{"formula": "strontium calcium magnesium nitride (SrCa₂Mg₆N₆)", "sg": "No. 162", "xc": "LDA", "remark": "doubtful: it includes the strain energy of another functional's geometry", "energy of mixing from SrMg2N2 and CaMg2N2 in the P-3m1 structure [meV/atom]": 9.378}